* L11 NiCu in R-3m, (10-10) surface, 5.0 Å film: optB88-vdW (remark: doubtful: it includes the strain energy of another functional's geometry) surface energy 2.42 J/m^2
* GaAl4P5 in Imm2, (100) surface, 5.8 Å thick: DFT-PBEsol electron affinity (EA) 5.23 eV
* Sr3Ca5 in I4/mmm: DFT (LDA) cell volume per atom 40.8 A^3/atom
* SnMoS2Se2 in Cm, 2D sheet, 2-layer-thick film: PBE+D3(BJ) (remark: doubtful: the k-mesh, or the interpolation on it, may be too coarse) density of electronic states g(E) within roughly 0.2 eV on either side of the Fermi level 0.298 states/eV per atom
* BN in P-6m2: rev-vdW-DF2 lattice parameter a 2.511 angstrom, lattice constant c 6.477 angstrom, ρ 2.331 g/cm³, mean nearest-neighbour distance 1.449 angstrom, mean interlayer distance 3.238 angstrom [expt.: a = 2.504, c = 6.661 Å (α, hexagonal); BN (hexagonal B12): density = 2.25 g/cm³ (X-ray density)]
* NbMo2TaS8 in P-6m2, neutral S_Mo, pure-element reservoirs, 36-atom supercell: PBE+D3(BJ) formation energy 5.37 eV
* Si4CGe3 in Cm, (010) surface, 3.7 Å thick: DFT (LDA) mean nearest-neighbour distance 2.062 angstrom, slab thickness between the outermost nuclei 3.130 angstrom, smallest interatomic separation 1.783 angstrom
* SnGe4S7Se3, 2D sheet: DFT-PBEsol (remark: doubtful) electron affinity (EA) 5.70 eV